Calculated properties

theta-Al2O3 [C2/m], N on O's site next to a vacancy of Al, charge +1, spin 1/2, on the Al site with 4 O at a mean 1.77 Å and the O site with 3 Al at a mean 1.83 Å, about C1 symmetry, nucleus: O with 4 Al at 1.87 to 2.00 Å, 2.34 Å from the atom with the most spin
functional: HSE06 hybrid DFT
isotropic hyperfine interaction with the oxygen-17 nucleus: -11.3 MHz
anisotropic ¹⁷O hyperfine coupling constant b (A∥ = a + 2b): -4.38 MHz
¹⁷O nuclear quadrupole coupling e²Qq/h: 2.42 MHz
asymmetry of the EFG tensor: 0.76
Voronoi spin population of the atom: 0.022 electrons
s-projected spin magnetization within the atom's PAW sphere: 0.002 electrons

monoclinic HfO2 [P21/c], Lu on Hf's site next to Nb on Hf's site, charge +1, spin 1/2, about C1 symmetry, nucleus: O with 3 Hf at 2.03 to 2.16 Å, 2.74 Å from the atom with the most spin
functional: PBEsol on HSE06 geometries
isotropic hyperfine interaction with the oxygen-17 nucleus: -5.97 MHz
anisotropic ¹⁷O hyperfine coupling constant b (A∥ = a + 2b): -13.3 MHz
¹⁷O nuclear quadrupole coupling e²Qq/h: -1.28 MHz
Voronoi spin population of the atom: 0.086 electrons

ordered Hf0.5Zr0.5O2 [Pc], Y–F complex (YHf–FO), polar orthorhombic phase, Hf and Zr in alternate (001) planes, charge +1, spin 1/2, on the O site with 2 Hf and 1 Zr at a mean 2.11 Å, about C1 symmetry, nucleus: O with 2 Zr at 2.05 to 2.35 Å, 1 Hf at 2.14 Å and 1 O at 2.35 Å, 2.35 Å from the atom with the most spin
functional: PBEsol on HSE06 geometries
remark: a lower, rearranged state exists
isotropic hyperfine interaction with the oxygen-17 nucleus: -22.6 MHz
anisotropic ¹⁷O hyperfine coupling constant b (A∥ = a + 2b): -47.3 MHz
¹⁷O nuclear quadrupole coupling e²Qq/h: -4.57 MHz
Voronoi spin population of the atom: 0.307 electrons

beta-Ga2O3 [C2/m], Li on Ga's site next to N on O's site, charge +2, spin 1/2, on the Ga site with 4 O at a mean 1.84 Å and the O site with 3 Ga at a mean 1.87 Å, about C1 symmetry, nucleus: O with 1 N at 1.33 Å and 2 Ga at 2.17 to 2.22 Å, 1.33 Å from the atom with the most spin
functional: PBEsol on HSE06 geometries
isotropic hyperfine interaction with the oxygen-17 nucleus: -19.1 MHz
anisotropic ¹⁷O hyperfine coupling constant b (A∥ = a + 2b): -31.3 MHz
¹⁷O nuclear quadrupole coupling e²Qq/h: -12.0 MHz
Voronoi spin population of the atom: 0.184 electrons

monoclinic ZrO2 [P21/c], Al on Zr's site next to Cl on O's site, charge +1, spin 1/2, on the O site with 3 Zr at a mean 2.09 Å, about C1 symmetry, nucleus: O with 1 Al at 1.97 Å and 3 Zr at 2.18 to 2.60 Å, 2.65 Å from the atom with the most spin
functional: PBEsol on HSE06 geometries
remark: this charge is never the stable one
isotropic hyperfine interaction with the oxygen-17 nucleus: -6.82 MHz
anisotropic ¹⁷O hyperfine coupling constant b (A∥ = a + 2b): -10.5 MHz
Voronoi spin population of the atom: 0.067 electrons

hafnium silicate [I41/amd], Fe on the Hf site (FeHf), charge -2, spin 2, about D2d symmetry, nucleus: O with 1 Si at 1.63 Å and 2 Hf at 2.08 to 2.32 Å, 4.56 Å from the atom with the most spin, mean of 4 alike
functional: PBEsol on HSE06 geometries
isotropic hyperfine interaction with the oxygen-17 nucleus: -0.70 MHz
anisotropic ¹⁷O hyperfine coupling constant b (A∥ = a + 2b): -0.19 MHz
¹⁷O nuclear quadrupole coupling e²Qq/h: -2.56 MHz
Voronoi spin population of the atom: 0.002 electrons